Computed values

According to r2SCAN, CsBaI3 [Pnma, No. 62] (-2.25% uniaxial strain along [001], other dimensions held) has an effective mass of electrons of 0.96 m₀.